Pd2Sn (Pnma) by HSE06 (remark: doubtful: it includes the strain energy of another functional's geometry) -> E_f -0.74 eV per atom
monoclinic Rh3Pt7 (C2/m, No. 12) by r2SCAN+SOC (remark: doubtful: it includes the strain energy of another functional's geometry) -> E_f -0.02 eV per atom
Zr3Zn3N (Fd-3m) by vdW-DF (remark: doubtful: it includes the strain energy of another functional's geometry) -> E_f -0.82 eV per atom
monoclinic Ni4Co2AuIn3 (Pm, No. 6) by PBEsol -> E_f 0.13 eV per atom
orthorhombic TaNbMoP3 (Amm2, No. 38) by PBEsol -> E_f -0.96 eV per atom
monoclinic ordered CuAlSTe0.5Se0.5 (Pm, No. 6) by PET-MAD-S 1.6 (machine-learned potential) -> E_f -0.71 eV per atom
Cd4As5P3 (P1) by AM05 (remark: doubtful: it includes the strain energy of another functional's geometry) -> E_f -0.03 eV per atom
monoclinic PbGaF5 (C2/c, No. 15) by LDA (remark: doubtful: it includes the strain energy of another functional's geometry) -> E_f -2.72 eV per atom